Formula	System	Functional	Remark	Result
monoclinic HfO$_{2}$	Te atom occupying an O lattice site (Te$_{O}$), charge state +2, at the O site coordinated by 3 Hf at 2.04–2.14 Å	r²SCAN	-	⟨q$_{Bader}$⟩ over 2 O atoms at 3.4 Å from the defect centre -1.31 e; Bader partial charge q on one oxygen atom lying 3.5 Å from the defect center -1.30 e; Bader partial charge q on one oxygen atom lying 3.7 Å from the defect center -1.35 e; ⟨q$_{Bader}$⟩ over 2 O atoms at 4.3 Å from the defect centre -1.32 e
hydroxylated α-cristobalite SiO$_{2}$(101) (single silanols, 4.9 OH/nm²)	O atom (in C5H5FeO3; bonded to O and C; one of 2 alike) of the adsorbed product of the step O-Fe(C5H5)* + O3 → O-Fe(C5H5O3)* (earlier: FeCp2 binds at O-H and loses Cp as CpH), coverage = 0.61/nm2	r2SCAN on r2SCAN+rVV10 geometries	the product may have lower forms	ground-state partial charge on O from Bader analysis -0.53 e; range (max − min) of O 1s shifts over like atoms in the initial-state approximation 0.14 eV